According to rev-vdW-DF2, the reaction Al(N(CH3)2)(EtCp)* → Al(N(CH3)2)* + (EtCp)* on Al-terminated Ni2Al3(10-11) (remark: this method missed its lab check) has an ETS − EIS, with the adsorbed reactant as initial state of 0.39 eV.
At the rev-vdW-DF2 level, CH3 adsorbed on Ru(0001) precovered with 5.9 CO per nm² (1.02 nm² cell) shows a minimum adsorbate–surface C–Ru distance of 2.29 angstrom and a carbon–hydrogen bond length in the adsorbate of 1.12 angstrom.
At the BEEF-vdW on rev-vdW-DF2 geometries level, an ordered monolayer of the carboxylic acid C7H6O2 (R-COOH → RCOO* + H*, R = phenyl, H* on a surface anion) on uncoated MgO(100) substrate (molecular coverage 3.25 nm⁻², 2 per periodic cell) (remark: not checked against measurements) shows an average reaction energy per adsorbate (uncoated surface and gas as reference, negative = favourable) of -1.41 eV.
At the DFT-r2SCAN level, an O atom (bonded to 1 In, 1 Ga and 2 Zn; to 1 In, 1 Ga and 1 Zn without the defect; 2.16 Å from the defect) at an O vacancy (charge +2; the missing O was bonded to 4 Zn; nearest metals Zn at 2.0 Å, Zn at 2.1 Å, Zn at 2.1 Å, Zn at 2.3 Å and Ga at 3.3 Å) in amorphous In-Ga-Zn-O (In:Ga:Zn = 5:1:6) (remark: such values missed their lab check; a learned potential made the glass) shows a ¹⁷O quadrupole coupling constant (C_Q) of 3.88 MHz and an electric field gradient asymmetry parameter of 0.51.
At the rev-vdW-DF2 level, the reaction Ni(CH2CHCH2)2* + H* → Ni(CH2CHCH2)* + CH3CHCH2* on Ni-terminated δ-Ni2Si(100) (axes b < a < c) precovered with 7.6 H per nm² (supercell area of 1.05 nm²) (remark: this method missed its lab check on clean surfaces' barriers; the layer rearranges into a higher form than its reference, and a lower one may exist) shows an Ea relative to separately adsorbed reactants of 0.61 eV.
At the LDA on r²SCAN+rVV10 geometries level, a capacitor at V = 0 (film: wurtzite Al₀.₆₇Sc₀.₃₃N (0001), both electrodes: TiN (111) with Ti termination) (8 cation planes thick, ordered alloy with zigzag chains of the rarer cation, rock-salt TiN strained to fit the film, abrupt single-domain model, polarized from bottom to top, with one added N atom in the top electrode, one per 55 Å², neutral cell) (remark: not checked against measurements; the electrode is strained by up to 5.6%) shows a formation energy of the inserted nitrogen atom relative to N₂ at 0 K, uncorrected of 4.87 eV.
According to r²SCAN molecular dynamics, one impact of a neutral 50 eV Ar atom on fluorinated monoclinic HfO2(-111), with 18.3 F per nm², after adding 6.1 HF per nm² (projectile launched perpendicular to the surface, aimed to miss hydrogen 2.2 Å deep by 1.12 Å and oxygen 2.9 Å deep by 0.58 Å, 0 K substrate, depths taken from the highest host atom, negative above it) (remark: the total energy wasn't well conserved; one trajectory, not a mean) has a projectile KE after 26 fs of 48.97 eV, a projectile KE after 30.2 fs of 44.67 eV, a projectile KE after 44.6 fs of 6.25 eV, a projectile KE after 51.6 fs of 8.68 eV, a projectile KE after 109.9 fs of 0.82 eV and a projectile KE after 220.5 fs of 4.79 eV.
At the DFT-r2SCAN level, a Zn atom (bonded to 4 O; 3.86 Å from the defect) at an O vacancy (charge 0; the missing O was bonded to 2 In, 1 Ga and 1 Zn; nearest metals In at 2.3 Å, In at 2.4 Å, Zn at 2.5 Å, Ga at 3.0 Å and Zn at 3.2 Å) in amorphous In-Ga-Zn-O (In:Ga:Zn = 2:1:3) (remark: not checked against measurements; a learned potential made the glass; with the core hole its sign may differ) shows an initial-state Zn 1s binding energy relative to the average for zinc in the defect-free film of -0.38 eV and an initial-state chemical shift of the Zn 1s XPS binding energy from the same atom's defect-free value of 0.01 eV.
At the r²SCAN+rVV10 level, one Ne atom in amorphous-phase Ga₂O₃ (at one cell's bottleneck, in a ring of 5 Ga and 5 O atoms, centred 1.47 Å from the nearest atom of the undisturbed glass, closest contact Ne to O 2.34 Å) (remark: a learned potential made the glass; bonds of the glass change) shows a hop distance over the barrier of 4.3 angstrom, a maximum displacement of any glass atom between the initial and final states of the hop of 0.4 angstrom, a diffusion barrier of that individual hop from its less stable site, with coarser settings of 1.31 eV and an energy barrier for that single jump from its lower-energy side at coarser settings of 1.37 eV.
At the BEEF-vdW on rev-vdW-DF2 geometries level, an ordered monolayer of the phosphonic acid C18H39O3P (R-PO(OH)2 → RPO3H* + ½ H2, R = octadecyl) on bare Ir(111) (3.93 molecules per nm², 1 per cell) (remark: not checked against measurements) shows a work function of the unfunctionalized surface of 5.71 eV.
At the harmonic transition-state theory on r²SCAN+rVV10//rev-vdW-DF2 level, the reaction Rh(EtCp)* → Rh(cyclo[C(CHCH3)CHCHCHCH])* + H* on Rh(100) (remark: the same calculation in rev-vdW-DF2 missed its lab check on barriers) shows a log10 of the forward rate constant in s⁻¹ at 200 °C of 5.6, a log10 of the forward rate constant in s⁻¹ at 300 °C of 6.9 and a log10 of the forward rate constant in s⁻¹ at 400 °C of 7.8.
At the HSE06 ΔSCF on r²SCAN geometries level, an O atom (neighbours Ga at 1.79 Å (which has 4 O), Ga at 1.89 Å (3 O), Ga at 2.00 Å (5 O); 2.77 Å from the defect) at an O vacancy with one H 3.0 Å away (charge +1; as H on metal; the missing O was bonded to 2 In and 2 Ga; the metals nearest to the vacant site are In at 2.2 Å, Ga at 2.4 Å, Ga at 2.4 Å, In at 2.8 Å and Ga at 3.4 Å) in amorphous In-Ga oxide (In:Ga = 1:1) (remark: not checked against measurements; a learned potential made the glass; without the cell's charged background, about 0.2 eV higher per unit of positive charge) shows an oxygen 1s core-level binding energy minus its mean value in the film without defects of 0.49 eV.
According to PBEsol on HSE06 geometries, Zr on In's site next to interstitial F in bixbyite In2O3 (space group Ia-3) (charge +1, spin 1/2, on the In site with 6 O at a mean 2.19 Å, about C1 symmetry, nucleus: In with 6 O at 2.09 to 2.23 Å, 2.13 Å from the atom with the most spin) (remark: a lower, rearranged state exists; the isotropic part lacks core polarization) has a ¹¹⁵In isotropic hyperfine constant of -95.9 MHz and an axial hyperfine parameter b for indium-115 (with A∥ = a + 2b) of -1.88 MHz.
At the HSE06 ΔSCF on r²SCAN+rVV10 geometries level, a surface Zn atom (bonded to 2 F and O, and to Cl of the adsorbate; 1.2 Å below the adsorbate-free surface's top heavy atom) beside reacted TaCl5 (split into Cl4Ta (on F, O and Zn) and Cl (on Zn)) on fluorinated ZnO(10-10) surface of wurtzite, 11.9 F per nm² (θ = 0.75 nm⁻²) (remark: its lab check passed, but had no case like this; the surface is metastable, as it has a lower form; its calibration, in a metal, may not carry over; other products may be lower) shows an EB(Zn 2p3/2) (adsorbate-free surface E_vac = 0, calibrated to one experimental line) of 1028.66 eV.
According to HSE06 at r²SCAN's lattice, Na on Al's site in α-Al2O3 (space group R-3c) (charge +1, C3 symmetry, atom: the defect's Na, with 6 O as neighbours) (remark: the ground state's spin is unsure) has a highest local vibrational mode (LVM) frequency with only this atom allowed to move of 338 1/cm.
At the PBEsol on rescaled r²SCAN geometries level, a free-standing 1.83 nm thick (112) film of Al3Ti (space group I4/mmm) (D022 structure, 8 atomic layers) (remark: this method missed its lab check on elements' work functions) shows an electron work function of 4.18 eV.
According to harmonic transition-state theory on r²SCAN+rVV10//rev-vdW-DF2, Si₃H₈* dissociating to SiH₃SiH₂SiH₂* + H* on Co/Si-terminated CoSi(100) at 3.2 Me-amd/nm² (1.56 nm² cell, Me-amd: N,N'-dimethylacetamidinate) (remark: the same calculation in rev-vdW-DF2 missed its lab check on clean surfaces' barriers; it may split as it lands; the layer has a lower arrangement that the search missed; the slab's lower magnetic state isn't used) has a log10 of the forward rate constant in s⁻¹ at 200 °C of 7.9, a log10 of the forward rate constant in s⁻¹ at 300 °C of 8.8 and a log10 of the forward rate constant in s⁻¹ at 400 °C of 9.4.
According to binary-encounter-Bethe (BEB) theory on G0W0 levels//ωB97X-D3(BJ), gaseous GeCl2(NEt2) (name: dichloro(diethylamido)germanium) (remark: not checked against measurements) has a total electron impact ionisation cross-section at 70 eV of 24.4 Å², a total electron impact ionisation cross-section at 100 eV of 23.4 Å², a total electron impact ionisation cross-section at 200 eV of 18.1 Å², a total electron impact ionisation cross-section at 500 eV of 10.4 Å² and a total electron impact ionisation cross-section at 1000 eV of 6.26 Å².
According to rev-vdW-DF2//r²SCAN+rVV10, the reaction Mg(C5H5)2(g) + H* → MgC5H5* + C5H6(g) (exchange with a surface group; the molecule's C atom bonds to the surface group's H atom, and the rest of the molecule stays on the surface) at a surface N adatom on H-covered GaN(0001)-2×2 with N adatoms (1.05 nm² cell) (remark: not checked against measurements; a bond of the adsorbed molecule has already changed) has an E_ads before reaction (negative = bound) of -0.81 eV.
According to r²SCAN+rVV10, monoclinic (P21/c) HfO2 with Ba on 6.25% of the cation sites and W on 6.25% of the cation sites (stress-free, one quasi-random Hf28Ba2W2O64 cell) has an effective coordination number (ECN) of Ba of 6.5, a mean bond length of barium atoms of 2.498 angstrom, an effective coordination number (ECN) of Hf of 6.3, a mean bond length of hafnium atoms of 2.116 angstrom, an effective coordination number (ECN) of W of 5.5 and a mean bond length of tungsten atoms of 1.913 angstrom.
According to DFT-r2SCAN, an H atom (of a hydroxyl; nearest O at 1.009 and 1.55 Å; its O has Ga at 2.03 Å (which has 5 O), Zn at 2.09 Å (5 O), Ga at 2.10 Å (4 O)) at interstitial H (charge -1; as a hydroxyl; nearest metals Ga at 2.3 Å, Ga at 2.4 Å, Ga at 2.4 Å, Zn at 2.7 Å and Ga at 3.1 Å) in amorphous Ga-Zn-O with Ga:Zn = 5:1 (remark: such values missed their lab check, which had only other elements; a learned potential made the glass; metals trap two of the electrons; includes a lasting rearrangement of the glass) has a C_Q (e²qQ/h) of ²H of 0.172 MHz and an electric field gradient asymmetry parameter of 0.14.
According to DFT-r2SCAN, a near-interface N vacancy with incorporated H in the Si₃N₄/Si(001) stack (at a depth of 0.3 Å in amorphous Si₃N₄ from interface 1) (remark: one site in one model; the passivant doesn't stay bonded at the defect; this method missed its lab check) has a length of the N-H bond, charge +2 of 1.029 angstrom, a harmonic N-H stretch wavenumber, charge state +2 of 3195 1/cm, an anharmonically corrected N-H stretching frequency, q = +2 of 2946 1/cm, a harmonic N–D stretching frequency, charge state +2 of 2335 1/cm and an anharmonic N–D stretching-mode wavenumber (q = +2) of 2203 1/cm.
According to B3LYP-D4/C-PCM with 12 explicit outer waters, the monoanion [Bi(SO₄)₂(H₂O)₆]⁻ in water solution (dodecahedral, singlet, ligand bound by 2 sulfuryl O; ligand, in any protonation state: sulfate) has a mean interatomic distance from Bi to the ligand's sulfuryl O of 2.399 angstrom, an average Bi–Ow bond distance of 2.561 angstrom, a nHB donated to outer-shell waters of 8 and a total number of HBs accepted from the outer solvating waters of 13.
According to r²SCAN+rVV10, the band of the C-C stretch of CH bonded to two C (mixed with the bend of CH bonded to two C; the 2nd highest in wavenumber of 4 such; one mode per cell) at the reacting site after the step Si-H* + SiPh(OMe)3 → Si-SiPh(OMe)2* + MeOH on Si(100)-(2×1) with the dangling bond of each dimer atom saturated by H (1.2 nm² surface cell) (remark: the product may have lower forms) has a ν̃_harm of 1361 1/cm.